DFT results

Compound	Symmetry	Case	Method	Remark	Defect formation enthalpy ΔHf [eV]
LiH3NI	P21, monoclinic	Ar_{i}^0 defect, relative to the pure elements, supercell of 48 atoms	DFT (LDA)	doubtful: it includes the strain energy of another functional's geometry	0.5
LaPd7	Fm-3m	neutral Pd-on-La antisite, 32-atom cell, Pd-rich	r²SCAN+SOC	doubtful: it includes the strain energy of another functional's geometry	0.7
In6AlP5Sb2	R3m, rhombohedral	Va_{In}^0 defect (site 1 of 6), relative to the pure elements, supercell of 42 atoms	DFT (LDA)	doubtful: it includes the strain energy of another functional's geometry	2.0
Ga3Al4P6As	R3m, rhombohedral	Ga_{Al}^0 defect (site 3 of 4), relative to the pure elements, supercell of 56 atoms	vdW-DF-C09	doubtful: it includes the strain energy of another functional's geometry	0.5